{"formula": "La2Li3AlPb4", "sg": "P-4m2", "xc": "PET-OMat-S (machine-learned potential)", "second-order elastic constant C44 [GPa]": 24.52, "polycrystalline Poisson's ratio ν (Hill average)": 0.265, "polycrystalline P-wave velocity [km/s]": 3.121, "polycrystalline transverse sound velocity [km/s]": 1.764, "θD from elastic constants [K]": 200.0}
{"formula": "Mg7SnO8", "sg": "R-3m", "xc": "MACE-MPA-0 (machine-learned potential)", "second-order elastic constant C44 [GPa]": 30.06, "polycrystalline Poisson's ratio ν (Hill average)": 0.309, "polycrystalline P-wave velocity [km/s]": 7.352, "polycrystalline transverse sound velocity [km/s]": 3.867, "θD from elastic constants [K]": 589.1}
{"formula": "TaPt2Al3", "sg": "P4/mmm", "xc": "PET-OMat-S (machine-learned potential)", "second-order elastic constant C44 [GPa]": 80.64, "polycrystalline Poisson's ratio ν (Hill average)": 0.386, "polycrystalline P-wave velocity [km/s]": 4.395, "polycrystalline transverse sound velocity [km/s]": 1.897, "θD from elastic constants [K]": 256.4}
{"formula": "Ag3TlTiS4", "sg": "P-43m", "xc": "BLYP", "second-order elastic constant C44 [GPa]": 5.59, "polycrystalline Poisson's ratio ν (Hill average)": 0.365, "polycrystalline P-wave velocity [km/s]": 2.913, "polycrystalline transverse sound velocity [km/s]": 1.345, "θD from elastic constants [K]": 146.2}
{"formula": "Ir3AlB", "sg": "R-3m", "xc": "MACE-MPA-0 (machine-learned potential)", "second-order elastic constant C44 [GPa]": 63.42, "polycrystalline Poisson's ratio ν (Hill average)": 0.314, "polycrystalline P-wave velocity [km/s]": 4.926, "polycrystalline transverse sound velocity [km/s]": 2.568, "θD from elastic constants [K]": 356.2}
{"formula": "In4AlP3Bi2", "sg": "I-4m2", "xc": "DFT-PBEsol", "second-order elastic constant C44 [GPa]": 29.13, "polycrystalline Poisson's ratio ν (Hill average)": 0.311, "polycrystalline P-wave velocity [km/s]": 3.810, "polycrystalline transverse sound velocity [km/s]": 1.995, "θD from elastic constants [K]": 216.6}
{"formula": "Pd2Si3", "sg": "P6_3/mmc", "xc": "PET-OMAD-S (machine-learned potential)", "second-order elastic constant C44 [GPa]": 43.95, "polycrystalline Poisson's ratio ν (Hill average)": 0.382, "polycrystalline P-wave velocity [km/s]": 5.581, "polycrystalline transverse sound velocity [km/s]": 2.441, "θD from elastic constants [K]": 328.5}
{"formula": "ScIn2Al2N5", "sg": "R3m", "xc": "PET-OMat-S (machine-learned potential)", "second-order elastic constant C44 [GPa]": 44.99, "polycrystalline Poisson's ratio ν (Hill average)": 0.311, "polycrystalline P-wave velocity [km/s]": 6.813, "polycrystalline transverse sound velocity [km/s]": 3.566, "θD from elastic constants [K]": 497.7}